* MgScZr2 (P4mm): DFT-PBEsol E_form -0.01 eV atom⁻¹
* Ag₅ZnSb (P4/mmm, No. 123): PET-OMat-S (machine-learned potential) E_form 0.06 eV atom⁻¹
* β-Ga₂O₃ (C2/m, No. 12): SevenNet-0 (machine-learned potential) E_form -1.89 eV atom⁻¹ [measured: formation enthalpy -1089 kJ/mol (298.15 K)]
* A15 Nb₃Te: RPA@r2SCAN E_form -0.26 eV atom⁻¹
* Ga6PSb3As2 (C2): r2SCAN+D4 (remark: doubtful: it includes the strain energy of another functional's geometry) E_form -0.29 eV atom⁻¹
* Sc3Au3Zn2Sn (Amm2): DFT-r2SCAN E_form -0.71 eV atom⁻¹
* Sc₅SnTe₅ (C2/m, No. 12): BEEF-vdW (remark: doubtful: it includes the strain energy of another functional's geometry) E_form -1.06 eV atom⁻¹
* Co₂Ni₂CuRu₂ (Pm, No. 6): DFT-r2SCAN (remark: doubtful) E_form 0.18 eV atom⁻¹
* ordered Ca₃Sn₀.₅Ge₀.₅O (Pmma, No. 51): DFT-HSE06 E_form -1.65 eV atom⁻¹
* YAgS₂ (P2/m, No. 10): DFT-r2SCAN E_form -1.58 eV atom⁻¹
* ordered Sn₀.₅Ge₀.₅O₂ (C2/m, No. 12): r2SCAN+D3(BJ) E_form -1.75 eV atom⁻¹
* Zr₃Ni (Cmcm, No. 63): DFT-r2SCAN E_form -0.24 eV atom⁻¹
* Pd₅CuGa₆ (Cmmm, No. 65): DFT-HSE06 (remark: doubtful: it includes the strain energy of another functional's geometry) E_form -0.63 eV atom⁻¹
* Ti₃IrCo₂ (P4/mmm, No. 123): DFT-HSE06 (remark: doubtful: it includes the strain energy of another functional's geometry) E_form -0.71 eV atom⁻¹
* SrHgPb (P63mc): PET-OMat-S (machine-learned potential) E_form -0.47 eV atom⁻¹
* K₂PdCd₂Cl₈ (C2/m, No. 12): DFT-PBEsol E_form -1.26 eV atom⁻¹
* Ca4AuAgN2 (Amm2): DFT-HSE06 (remark: doubtful: it includes the strain energy of another functional's geometry) E_form -0.66 eV atom⁻¹
* ZrNiCuAl (P-6m2, No. 187): MACE-MPA-0 (machine-learned potential) E_form -0.50 eV atom⁻¹
* MgPd₈ (I4/mmm, No. 139): DFT-HSE06 (remark: doubtful: it includes the strain energy of another functional's geometry) E_form -0.30 eV atom⁻¹
* GeSiC (I-4m2, No. 119): PET-OMat-S (machine-learned potential) E_form 0.33 eV atom⁻¹
* TlCdSbBr₆ (P312, No. 149): DFT-PBEsol E_form -0.87 eV atom⁻¹
* IrCuS₃ (C2/m, No. 12): DFT-PBEsol E_form -0.33 eV atom⁻¹
* ordered Ca₂Al₀.₅Ga₁.₅O₅ (C2, No. 5): DFT-PBEsol E_form -2.66 eV atom⁻¹
* BaNi₃Ga₂ (P-1, No. 2): DFT-HSE06 (remark: doubtful: it includes the strain energy of another functional's geometry) E_form -0.29 eV atom⁻¹
* Ru₅Pt (P-6m2, No. 187): OFR2 (remark: doubtful: it includes the strain energy of another functional's geometry) E_form 0.01 eV atom⁻¹
* Nb₃GeC (Cmcm, No. 63): PET-OMat-S (machine-learned potential) E_form -0.57 eV atom⁻¹
* TiAu₈ (I4/mmm, No. 139): SevenNet-0 (machine-learned potential) E_form -0.17 eV atom⁻¹
* ordered Hg₀.₅Zn₀.₅SnSb₂ (I-4, No. 82): GAM E_form 0.03 eV atom⁻¹
* RhCo₃Ni₂ (P3m1, No. 156): DFT-HSE06 (remark: doubtful: it includes the strain energy of another functional's geometry) E_form -0.03 eV atom⁻¹
* K₂AgAuS₂ (C2/m, No. 12): TM (remark: doubtful: it includes the strain energy of another functional's geometry) E_form -0.68 eV atom⁻¹
* NbMo₃W₂CN₅ (Pm, No. 6): DFT-PBEsol E_form -0.57 eV atom⁻¹
* cubic Y2O3 (Ia-3): DFT-HSE06 (remark: doubtful: it includes the strain energy of another functional's geometry) E_form -3.74 eV atom⁻¹ [measured: formation enthalpy -455.4 kcal/mol (cubic, 298 K)]